| Formula | Symmetry | Functional | Theoretical difference between the direct and fundamental band gaps (GLLB-SC) [eV] |
|---|---|---|---|
| CuZn3InS5 (copper zinc indium sulfide) | P1 | GLLB-SC | 0.00 |
| Suzuki phase CdCl8Na6 | - | GLLB-SC | 0.00 |
| Ca3GaN3 (calcium gallium nitride) | P63/m | GLLB-SC | 0.21 |
| Ba6SnNb4O18 (barium tin niobium oxide) | R-3m | GLLB-SC | 0.00 |
| CuBC4N4 | P-43m | GLLB-SC | 0.11 |
| As3CsO12Zr2 | R-3c | GLLB-SC | 0.00 |
| H4N12P6Sr | Fmm2 | GLLB-SC | 0.19 |